At the DFT-r2SCAN level, Mg8Pd2Ga (space group Cm) shows an average Bader charge of Mg of 1.42 e, an average Bader charge of Pd of -4.01 e and an average Bader charge of Ga of -3.31 e.